crystal & symmetry & method & remark & magnetic moment [μB per atom] \\
\hline
BiSc4Te3 & I4/mmm & r²SCAN+rVV10 & - & 0.00 \\
Mn6NiGaN2 & Fm-3m & DFT-r2SCAN & - & 2.11 \\
Tm2Co2Al & Immm & DFT-r2SCAN & 4f moments left out & 0.00 \\
LiCu4 & I4/m & DFT-r2SCAN & - & 0.00 \\
D022 Pd3In & - & DFT-r2SCAN & - & 0.00 \\
lanthanum disilicate & P21/c & DFT-r2SCAN & - & 0.00 \\
Sc5Co2In4 & Pbam & DFT-r2SCAN & - & 0.00 \\
SrCuSF & P4/nmm & r²SCAN+rVV10 & - & 0.00 \\
Cu2CdIn2Se5 & C2221 & DFT-r2SCAN & - & 0.00 \\
CaZn2As2 & P-3m1 & DFT-r2SCAN & - & 0.00 \\
SrPd2P2 & I4/mmm & r²SCAN+rVV10 & - & 0.00 \\
Y3Zr2N4 & P-3m1 & DFT-r2SCAN & - & 0.00 \\
HgGa4Sb4Te & R3m & r²SCAN+rVV10 & - & 0.00 \\
HfFe2Si2 & Pbcm & DFT-r2SCAN & - & 0.00 \\
Ba3Mo2O9 & R-3c & DFT-r2SCAN & - & 0.00 \\
Ti2Se & P63/mmc & DFT-r2SCAN & - & 0.00 \\